DFT results

## CsFr2H3 (space group I4/mmm)
LDA+SOC results
theoretical band gap: 1.42 eV